Q: What does transition-state theory on optB88-vdW//r²SCAN+rVV10 give for the reaction [C2H3O2]* + Mo(C6H6)2 → [C2H3O2]Mo(C6H6)* + C6H6 at a full inhibitor layer of acetic acid (bound by AcOH + OH* → C2H3O2* + H2O; 3.4 per nm²), less one molecule per cell, on amorphous SiO2 with 4.1 OH per nm² (1.45 nm² cell, gas at 10 Pa) (remark: not checked against measurements; from a constrained structure, not a true saddle; one patch of a glass that a learned potential made; the slab has a lower form; with estimated vibrations)?
A: The Arrhenius activation energy at 250 °C, relative to the adsorbed state is 1.52 eV and the log10 of the rate constant from the adsorbed state in s⁻¹ at 250 °C is -2.6.